r2SCAN predicts that O5 Si1 Sn1 Sr1 [C2/c, no. 15] (at 600 K) has a cutoff frequency for 50% of the phonon heat transport of 96 cm^-1 and a cutoff frequency for 90% of the phonon heat transport of 392 cm^-1. r2SCAN+rVV10 predicts that Cs1 Ho1 S2 [R-3m, no. 166] (at 300 K) has a cutoff frequency for 50% of the phonon heat transport of 50 cm^-1 and a cutoff frequency for 90% of the phonon heat transport of 107 cm^-1. r2SCAN+U predicts that Ca1 Ga1 Mn1 O5 Sr1 [C2, no. 5] (at 600 K) has a cutoff frequency for 50% of the phonon heat transport of 63 cm^-1 and a cutoff frequency for 90% of the phonon heat transport of 311 cm^-1. r2SCAN gives CdZn4Se5 [R3m] (at 300 K) a cutoff frequency for 50% of the phonon heat transport of 39 cm^-1 and a cutoff frequency for 90% of the phonon heat transport of 93 cm^-1. r2SCAN gives γ′-V2O5 (at 300 K) a cutoff frequency for 50% of the phonon heat transport of 59 cm^-1 and a cutoff frequency for 90% of the phonon heat transport of 319 cm^-1. r2SCAN gives Ca1 O4 Sc2 [Fd-3m, no. 227] (at 300 K) a cutoff frequency for 50% of the phonon heat transport of 84 cm^-1 and a cutoff frequency for 90% of the phonon heat transport of 239 cm^-1. r2SCAN predicts that Ba1 Ga12 O19 [P63mc, no. 186] (at 300 K) has a cutoff frequency for 50% of the phonon heat transport of 67 cm^-1 and a cutoff frequency for 90% of the phonon heat transport of 210 cm^-1. r2SCAN+rVV10 gives Mn1 S6 Ta2 [C2/m, no. 12] (at 300 K) a cutoff frequency for 50% of the phonon heat transport of 51 cm^-1 and a cutoff frequency for 90% of the phonon heat transport of 114 cm^-1.